Calculations on the reaction O-H* + HfCl4 → O-HfCl3* + HCl at a full inhibitor layer of 1-hexyne (bound by BuCCH + OH* → C6H9* + H2O; 5.0 per nm²), less one molecule per cell, on amorphous HfO2 with 6.7 OH/nm² (slab cell with a surface area of 1.19 nm²) with ωB97M-V//r²SCAN+rVV10 (remark: not checked against measurements; from a constrained structure, not a true saddle; one patch of a glass that a learned potential made; the true top may be higher) yield a saddle-point energy relative to the isolated reactants of -0.53 eV, an ETS − EIS, with the adsorbed state as initial state (IS) of 0.16 eV and a shift of the transition-state energy by the inhibitor, inhibited less uninhibited surface, each at its best site of 1.07 eV.
With optB88-vdW//r²SCAN+rVV10, we obtain for the reaction Ru(tmm)(CO)3 → C7H5O3Ru* + H* (by C-H scission; Ru(tmm)(CO)3 = tricarbonyl(trimethylenemethane)ruthenium) at a full inhibitor layer of 1,3-dimethylimidazol-2-ylidene (bound by IMe → C5H7N2* + ½ H2; 3.8 per nm²), less one molecule per cell, on Ru (0001), bare (slab cell with a surface area of 1.57 nm²) (remark: not checked against measurements; the top may be a constrained point on the way into the layer) a saddle-point energy relative to the isolated reactants of 0.04 eV and an ETS − EIS, with the adsorbed state as initial state (IS) of 1.01 eV.
With rev-vdW-DF2//r²SCAN+rVV10, we obtain for the reaction O-H* + Ru(tmm)(CO)3 → O-Ru(CO)3(tmm·H)* (Ru(tmm)(CO)3 = tricarbonyl(trimethylenemethane)ruthenium) at a full inhibitor layer of butylphosphonic acid (bound by BuPO3H2 → PC4H10O3* + H*; 2.8 per nm²), less one molecule per cell, on native oxide of Co metal (wurtzite CoO(0001) model, 5.7 bridging OH groups per nm²) (slab cell with a surface area of 1.40 nm²) (remark: not checked against measurements; the reference layer relaxed to a lower form; this method nearly closes the oxide's gap) a saddle-point energy relative to the isolated reactants of 0.71 eV, an ETS − EIS, with the adsorbed state as initial state (IS) of 1.55 eV, a shift of the transition-state energy by the inhibitor, inhibited less uninhibited surface, each at its best site of 0.27 eV and a reaction energy from the separated reactants to the adsorbed products of -0.32 eV.
With rev-vdW-DF2//r²SCAN+rVV10, we obtain for the reaction WOCl4 → WOCl3* + Cl* at a full inhibitor layer of butanethiol (bound by BuSH → C4H9S* + ½ H2; 6.1 per nm²), less one molecule per cell, on bare W(110) (1.48 nm² cell) (remark: not checked against measurements; a lower path may exist; its electronic state is in doubt; the inhibitors move aside, over an unknown barrier; the reference layer relaxed to a lower form; the top may be a constrained point on the way into the layer) a saddle-point energy relative to the isolated reactants of -1.29 eV.
Calculations on the reaction [C2H5O]* + MoCl5 → Cl* + [C2H5O]MoCl4 at a full inhibitor layer of ethanol (bound by EtOH + OH* → C2H5O* + H2O; 3.4 per nm²), less one molecule per cell, on amorphous WO3 with 4.1 OH per nm² (a model of tungsten's native oxide) (1.46 nm² cell) with optB88-vdW//r²SCAN+rVV10 (remark: not checked against measurements; a higher saddle may lie on the way; a lower path may exist; an unconfirmed saddle; one patch of a glass that a learned potential made) yield a saddle-point energy relative to the isolated reactants of 0.62 eV and an ETS − EIS, with the adsorbed state as initial state (IS) of 1.74 eV.
Calculations on the reaction [C4H9S]* + AlH3(NMe3) → H* + [C4H9S]AlH2(NMe3) (AlH3(NMe3) = trihydrido(trimethylamine)aluminium) at a full inhibitor layer of butanethiol (bound by BuSH → C4H9S* + ½ H2; 5.6 per nm²), less one molecule per cell, on bare TiN(100) (1.78 nm² cell) with rev-vdW-DF2//r²SCAN+rVV10 (remark: not checked against measurements; from a constrained structure, not a true saddle; the products lie above the transition state; the reference layer relaxed to a lower form; the top may be a constrained point on the way into the layer) yield a saddle-point energy relative to the isolated reactants of 0.22 eV.
With optB88-vdW//r²SCAN+rVV10, we obtain for the reaction [C6H6N]* + Ru(tmm)(CO)3 → [C6H6N]Ru(tmm)(CO)2* + CO (Ru(tmm)(CO)3 = tricarbonyl(trimethylenemethane)ruthenium) at a full inhibitor layer of aniline (bound by aniline + OH* → C6H6N* + H2O; 2.7 per nm²), less one molecule per cell, on amorphous MoO3 with 4.1 OH/nm² (model of the native oxide on Mo) (slab cell with a surface area of 1.46 nm²) (remark: not checked against measurements; a structure isn't fully relaxed; from a constrained structure, not a true saddle; one patch of a glass that a learned potential made) a saddle-point energy relative to the isolated reactants of 1.22 eV and an ETS − EIS, with the adsorbed state as initial state (IS) of 2.43 eV.
With rev-vdW-DF2//r²SCAN+rVV10, we obtain for the reaction [C6H6N]* + Ta(NtBu)(NMe2)3 → NMe2* + [C6H6N]Ta(NtBu)(NMe2)2 (Ta(NtBu)(NMe2)3 = (tert-butylimido)tris(dimethylamido)tantalum) at a full inhibitor layer of aniline (bound by aniline → C6H6N* + ½ H2; 5.4 per nm²) on bare Cu(111) (1.48 nm² cell) (remark: not checked against measurements; a surface atom is drawn up, over an unknown barrier; an inhibitor lifts off the surface, over an unknown barrier; from a constrained structure, not a true saddle; the products lie above the transition state) a saddle-point energy relative to the isolated reactants of 1.05 eV.
With optB88-vdW//r²SCAN+rVV10, we obtain for the reaction Mo(MeCp)(CO)2(NO) → Mo(MeCp)(CO)(NO)* + CO (Mo(MeCp)(CO)2(NO) = dicarbonyl(methylcyclopentadienyl)(nitrosyl)molybdenum) at a full inhibitor layer of bis(dimethylamino)dimethylsilane (bound by SiMe2(NMe2)2 + H* → SiC4H12N* + C2H7N; 2.1 per nm²) on amorphous SiO2 with 4.1 OH/nm² (slab cell with a surface area of 1.45 nm²) (remark: not checked against measurements; an unconfirmed saddle; one patch of a glass that a learned potential made; the slab has a lower form) a saddle-point energy relative to the isolated reactants of 1.25 eV, an ETS − EIS, with the adsorbed state as initial state (IS) of 2.26 eV and a shift of the transition-state energy by the inhibitor, inhibited less uninhibited surface, each at its best site of 0.57 eV.
With rev-vdW-DF2//r²SCAN+rVV10, we obtain for the reaction MoF6 → MoF5* + F* at a full inhibitor layer of acetylacetone (enol) (bound by Hacac → C5H7O2* + ½ H2; 3.3 per nm²) on Mo (110), bare (slab cell with a surface area of 1.54 nm²) (remark: not checked against measurements) a saddle-point energy relative to the isolated reactants of 0.53 eV and a shift of the transition-state energy by the inhibitor, inhibited less uninhibited surface, each at its best site of 3.08 eV.
With optB88-vdW//r²SCAN+rVV10, we obtain for the reaction Ru(EtCp)2 → C14H17Ru* + H* (by C-H scission; Ru(EtCp)2 = bis(ethylcyclopentadienyl)ruthenium) at a full inhibitor layer of acetic acid (bound by AcOH + OH* → C2H3O2* + H2O; 3.8 per nm²) on amorphous-like RuO2 layer on Ru(0001) with 3.8 surface OH per nm² (modelling Ru's native oxide) (slab cell with a surface area of 1.57 nm²) (remark: not checked against measurements; an unconfirmed saddle; its electronic state is in doubt; one patch of a glass that a learned potential made) a saddle-point energy relative to the isolated reactants of 0.59 eV, an ETS − EIS, with the adsorbed state as initial state (IS) of 1.96 eV and a shift of the transition-state energy by the inhibitor, inhibited less uninhibited surface, each at its best site of 1.12 eV.
Calculations on the reaction N-H* + SiHCl3 → N-SiHCl2* + HCl on a-Si3N4 with 4.3 NH2/nm² and 4.3 NH/nm² (slab cell with a surface area of 1.16 nm²) with ωB97M-V//r²SCAN+rVV10 (remark: r2SCAN+rVV10 missed its lab check on barriers; a lower path may exist; an adduct forms first, over the path's highest saddle; its edge-sharing tetrahedra may be unusually reactive; one patch of a glass that a learned potential made; the slab has a lower form) yield a transition-state energy (relative to the separated reactants, after an earlier step) of -0.33 eV and a transition-state energy of an earlier step on adsorption (relative to the separated reactants) of -0.27 eV.
With HSE06-D3(BJ)//r²SCAN+rVV10, we obtain for the reaction O-H* + AlMe2(OiPr) → O-AlMe2* + iPrOH (AlMe2(OiPr) = isopropoxodimethylaluminium) at a full inhibitor layer of aniline (bound by aniline + OH* → C6H6N* + H2O; 4.5 per nm²), less one molecule per cell, on amorphous Al2O3 with 7.2 OH per nm² (1.11 nm² cell) (remark: not checked against measurements; one patch of a glass that a learned potential made; the slab has a lower form; the top may be a constrained point on the way into the layer) a saddle-point energy relative to the isolated reactants of 0.14 eV and a shift of the transition-state energy by the inhibitor, inhibited less uninhibited surface, each at its best site of 2.55 eV.
With rev-vdW-DF2//r²SCAN+rVV10, we obtain for the reaction O-[C3H9Si]* + Hf(NMe2)4 → O-Hf(NMe2)3* + [C3H9Si]NMe2 (Hf(NMe2)4 = tetrakis(dimethylamido)hafnium) at a full inhibitor layer of (dimethylamino)trimethylsilane (bound by SiMe3(NMe2) + H* → SiC3H9* + C2H7N; 2.3 per nm²), less one molecule per cell, on rutile SnO2(110) terminated by 4.7 terminal and 4.7 bridging OH groups per nm² (slab cell with a surface area of 1.29 nm²) (remark: not checked against measurements; from a constrained structure, not a true saddle; other bonds change too; sensitive to the slab's thickness) a saddle-point energy relative to the isolated reactants of 2.02 eV and an ETS − EIS, with the adsorbed state as initial state (IS) of 3.02 eV.
Calculations on the reaction O-H* + MoCl5 → O-MoCl4* + HCl at a full inhibitor layer of (dimethylamino)trimethylsilane (bound by SiMe3(NMe2) + H* → SiC3H9* + C2H7N; 3.3 per nm²), less one molecule per cell, on Si0.5Ge0.5(100), with OH on each dimer's Si and H on its Ge, on alternate sides of the row (1.22 nm² cell) with HSE06-D3(BJ)//r²SCAN+rVV10 (remark: not checked against measurements; an electron may have moved between the precursor and the surface; its electronic state is in doubt; one random arrangement of the alloy) yield a saddle-point energy relative to the isolated reactants of -0.21 eV, an ETS − EIS, with the adsorbed state as initial state (IS) of 0.92 eV and a shift of the transition-state energy by the inhibitor, inhibited less uninhibited surface, each at its best site of 0.91 eV.
Calculations on the reaction [C6H6N]* + Ru(tmm)(CO)3 → [C6H6N]Ru(tmm)(CO)2* + CO (Ru(tmm)(CO)3 = tricarbonyl(trimethylenemethane)ruthenium) at a full inhibitor layer of aniline (bound by aniline → C6H6N* + H*; 3.6 per nm²), less one molecule per cell, on bare Si-Co-Si-terminated CoSi2(111) surface (slab cell with a surface area of 1.10 nm²) with rev-vdW-DF2//r²SCAN+rVV10 (remark: not checked against measurements; a lower path may exist; from a constrained structure, not a true saddle) yield a saddle-point energy relative to the isolated reactants of 1.75 eV.
Calculations on the reaction [C4H9O3P]H* + Hf(NMe2)4 → [C4H9O3P]Hf(NMe2)3* + HNMe2 (Hf(NMe2)4 = tetrakis(dimethylamido)hafnium) at a full inhibitor layer of butylphosphonic acid (bound by BuPO3H2 → PC4H10O3* + ½ H2; 5.4 per nm²), less one molecule per cell, on Co (0001), bare (slab cell with a surface area of 1.47 nm²) with rev-vdW-DF2//r²SCAN+rVV10 (remark: not checked against measurements; an unconfirmed saddle) yield a saddle-point energy relative to the isolated reactants of 1.42 eV and an ETS − EIS, with the adsorbed state as initial state (IS) of 2.03 eV.
Calculations on the reaction N-H* + MoF6 → N-MoF5* + HF on θ-TaN(0001), with a full layer of NH in the places of the next N (0.89 nm² cell) with optB88-vdW//r²SCAN+rVV10 (remark: r2SCAN+rVV10 missed its lab check on barriers; its electronic state is in doubt) yield a saddle-point energy relative to the isolated reactants of 0.07 eV.
With r²SCAN+rVV10, we obtain for the reaction MoO2Cl2 → MoO2Cl* + Cl* at a full inhibitor layer of aniline (bound by aniline → C6H6N* + ½ H2; 3.0 per nm²), less one molecule per cell, on Rh (111), bare (slab cell with a surface area of 0.99 nm²) (remark: not checked against measurements; r2SCAN+rVV10's magnetism here may be an artefact) a saddle-point energy relative to the isolated reactants of -1.81 eV, an ETS − EIS, with the adsorbed state as initial state (IS) of 0.96 eV and a reaction energy from the separated reactants to the adsorbed products of -1.87 eV.